potassium hydroxide (space group P2_1/c), holes
functional: HSE06 + SOC
Seebeck coefficient at 600 K (doping 1e+18 per cm³): 735 μV/K
Seebeck coefficient at 600 K (doping 1e+19 per cm³): 537 μV/K
Seebeck coefficient at 600 K (doping 1e+20 per cm³): 338 μV/K
Seebeck coefficient at 600 K (doping 1e+21 per cm³): 143 μV/K

ErNiGa (space group Pnma)
functional: r2SCAN
root mean square Fermi speed: 0.41 ×10⁶ m/s
coupling weighted logarithmic mean phonon energy: 10 meV
coupling weighted root mean square phonon energy: 14 meV
lambda times mean square phonon energy: 90 meV²
phonon energy below which half of lambda lies: 10 meV
highest phonon energy: 27 meV

LaVN3 (space group P1)
functional: r2SCAN
largest shear thickness coupling k2: 20.9 %
largest clamped film e31f: 2.09 C/m²
largest harvesting figure: 13.9 GPa

copper(II) bromide (space group C2/m)
functional: r2SCAN+rVV10
rms displacement at 298 K (Cu, a): 0.184 Å
rms displacement at 298 K (Cu, b): 0.114 Å
rms displacement at 298 K (Cu, c): 0.195 Å
rms displacement at 298 K (Br, a): 0.161 Å
rms displacement at 298 K (Br, b): 0.122 Å
rms displacement at 298 K (Br, c): 0.164 Å